Simulation summary

crystal  space group  case  method  result
cesium potassium tin phosphide (CsKSn₂P₂)  P3m1, #156  1/1 SL  PET-OMAD-S (machine-learned potential)  ΘD (elastic) 201.5 K
ordered LiCl₀.₅Br₀.₅  Pmc2₁, #26  -  GGA-PBEsol  crystal density 2.414 g/cm^3; ⟨dNN⟩ 2.394 Å; lattice constant a 4.016 Å; length of lattice vector b 6.940 Å; cell parameter along the c axis 6.380 Å; Li–neighbour distance averaged over the 4 closest atoms 2.438 Å